- Co₂ZrSiGe (#65), (1+1) SL: MACE-MPA-0 (machine-learned potential) bulk modulus 187 GPa
- TaZrInGa (#99): HSE06 hybrid DFT bulk modulus 129 GPa
- AgGaSe2 (P-4m2): optPBE-vdW bulk modulus 49 GPa [observed: AgGaSe2 (chalcopyrite, I-42d): bulk modulus 65 GPa]
- CoIn2 (I4/mcm): DFT (PBEsol) bulk modulus 53 GPa
- AlGaN2 (P3m1), 3 + 3 superlattice: r2SCAN meta-GGA bulk modulus 205 GPa
- La₂Y₂Mg₂AlGa (#99), (1+1) SL: PET-OMat-S (machine-learned potential) bulk modulus 42 GPa
- Pd₄Au (#71): MACE-MPA-0 (machine-learned potential) bulk modulus 143 GPa
- Pd2AlCu (Pmma), 2 + 2 superlattice: DFT (PBEsol) bulk modulus 179 GPa
- Sr₃Ca₃SeTeS₄ (#1), (1+1) SL: PET-OMat-S (machine-learned potential) bulk modulus 46 GPa
- Ir2TeSeF2 (P3m1), 1 + 1 superlattice: PET-MAD-S 1.6+D3(BJ) (machine-learned potential) bulk modulus 56 GPa
- ordered YSn₀.₅Ge₀.₅ (#12), (2+2) SL: PET-MAD-S 1.6 (machine-learned potential) bulk modulus 66 GPa
- MgHfZr (#10), (1+1) SL: DFT (PBEsol) bulk modulus 76 GPa
- TiGaRuIr (#216), (1+1) SL: DFT (PBEsol) bulk modulus 251 GPa
- Cu₂CdGeSe₂S₂ (#111), (2+2) SL: PET-OMAD-S (machine-learned potential) bulk modulus 70 GPa
- NbNi2 (Immm): SevenNet-0 (machine-learned potential) bulk modulus 242 GPa
- Tl₂Al₂P₂SbAs (#25), (1+1) SL: PET-OMat-S+D3(BJ) (machine-learned potential) bulk modulus 57 GPa